Q: What does hybrid DFT (HSE06) give for P incorporated on the Al sublattice (P_Al) in alpha-aluminium oxide (No. 167) (charge -3, spin 1/2, about C1 symmetry, nucleus: O with 3 Al at 1.78 to 1.92 Å and 1 P at 1.94 Å, 1.94 Å from the atom with the most spin) (remark: this charge is never the stable one)?
A: The principal ¹⁷O hyperfine value (smallest in size) is -17.6 MHz, the principal ¹⁷O hyperfine value (middle in size) is -19.1 MHz, the principal ¹⁷O hyperfine value (largest in size) is -43.8 MHz and the core-polarization part of the isotropic ¹⁷O hyperfine coupling is 5.49 MHz.

Task: estimate the HSE06 on r2SCAN geometries result for an O atom (bonded to 1 In and 3 Zn; 2.81 Å from the defect) at interstitial H (charge -1; as H on metal; nearest metals Zn at 1.7 Å, Zn at 1.7 Å, Zn at 1.8 Å, In at 2.9 Å and Zn at 3.3 Å) in amorphous multicomponent oxide with In, Ga and Zn cations in a mole ratio of 5:1:6 (remark: such values missed their lab check; a learned potential made the glass; usually not the lowest form at this charge; includes a lasting rearrangement of the glass).
Answer: quadrupole coupling C_Q of ¹⁷O -3.84 MHz

Q: What does scalar-relativistic MP2 give for an isolated Sr⁰–Tl⁰ atom pair (most stable electronic state found, E = 0 for the dissociated atoms) (remark: not checked against measurements; lacks spin-orbit coupling, which matters here)?
A: The interaction energy (1.1 Å apart) is 179.4 eV, the interaction energy (1.2 Å apart) is 119.8 eV, the interaction energy (1.3 Å apart) is 81.64 eV, the interaction energy (1.4 Å apart) is 56.56 eV, the interaction energy (1.5 Å apart) is 39.67 eV and the interaction energy (1.6 Å apart) is 28.05 eV.

Q: What does RPBE//r2SCAN+rVV10 give for the reaction N-H* + ZrCp(NMe2)3 → N-Zr(C5H5)(NMe2)2* + HNMe2 (first ligand exchange) on AlN(10-10) surface with every top-layer Al capped by one NH2 and every top-layer N capped by one H (surface cell area 0.93 nm²) (remark: not checked against measurements; includes a rearrangement after desorption)?
A: The desorption energy of the gaseous product is -1.59 eV.

Q: What does DD-PBE0 on HSE06 geometries give for P incorporated on the O sublattice (P_O) in monoclinic InGaZnO4 (IGZO) (No. 10) (Ga and Zn ordered in rows, charge 0, spin 1/2, on the O site with 2 Ga and 2 Zn at a mean 2.03 Å, about Cs symmetry, nucleus: P with 2 Ga at 2.21 Å and 2 Zn at 2.22 to 2.42 Å, part of the defect and with the most spin) (remark: this charge is never the stable one)?
A: The net spin on the atom (in its Voronoi cell) is 0.582 electrons.

Q: What does r2SCAN+rVV10 give for a shorted capacitor of polar (Pca21) ZrO2 (111) between Ru(0001) electrodes (6 cation planes thick, hcp Ru strained to fit the film, abrupt single-domain model, polarization counted from cubic fluorite, polarized from bottom to top, with one O vacancy in the outermost layer at the bottom interface, one per 46 Å², neutral cell, planes counted from the interface that the polarization points away from) (remark: not checked against measurements)?
A: The defect-induced band shift relative to the Fermi level in cation plane 1 is -0.03 eV, the defect-induced band shift relative to the Fermi level in cation plane 2 is -0.11 eV, the defect-induced band shift relative to the Fermi level in cation plane 3 is -0.08 eV, the defect-induced band shift relative to the Fermi level in cation plane 4 is -0.04 eV, the defect-induced band shift relative to the Fermi level in cation plane 5 is -0.02 eV and the defect-induced band shift relative to the Fermi level in cation plane 6 is 0.01 eV.

Task: estimate the r2SCAN+rVV10 result for initially unpassivated, dimerized germanium (100) in the buckled p(2×2) structure, after adsorbing 6.3 bromine atoms per nm² (surface unit cell of 1.28 nm²) (remark: this method missed its lab check on level shifts).
Answer: highest occupied level of the slab's upper half (relative to vacuum) -6.04 eV and lowest unoccupied level of the slab's upper half (relative to vacuum) -4.77 eV

Q: What does CCSD(T)//ωB97X-D3(BJ) give for gaseous GeOI2 (name: diiodooxogermanium)?
A: The vertical ionization energy is 10.02 eV.

Q: What does r2SCAN+rVV10 give for a 5-atom Ag cluster on Ag(111) (lowest heaped or upright form)?
A: The shortest Ag-Ag distance within the cluster is 2.74 Å, the shortest distance to a surface Ag atom is 2.74 Å, the net Bader charge on the cluster is 0.00 e, the net Hirshfeld spin moment on the cluster is 0.0 μB and the adhesion energy against the free cluster frozen in this shape (positive if bound) is 6.81 eV.

Q: What does DFT (LDA) give for a parallel bilayer of GaS on H-MoTe2 sliding from AbA BccB to AbA CaaC stacking (anion positions in capital letters, lowest plane first, strained to remove the lattice mismatch) (remark: not checked against measurements; the LDA lacks long-range dispersion)?
A: The interlayer binding energy (in AbA BccB stacking) is 11.08 meV/Å².

Task: estimate the HSE06 ΔSCF result for a Si atom (bonded to 1 O at 1.62 Å, 1 N at 1.84 Å and 2 Si at 2.36 to 2.41 Å; 2.3 Å from the defect's centre; 0.7 Å into the Si from the interface) at interstitial H (charge +1; at the interface) in a stack of Si4O5N2 layer on the (001) surface of silicon (remark: atoms' shifts narrowly missed their lab check; one small model of the interface; the frozen core made Si's shifts 12% too large in test molecules).
Answer: core-level Si 2p binding-energy shift (relative to the same atom without the defect) 0.82 eV

Q: What does PBE0-D3(BJ)//ωB97X-D3(BJ) give for the gas-phase dissociative electron attachment e⁻ + TiCpMe2 → TiMe2 + Cp⁻ (remark: not checked against measurements)?
A: The thermochemical threshold energy at 0 K is 2.31 eV.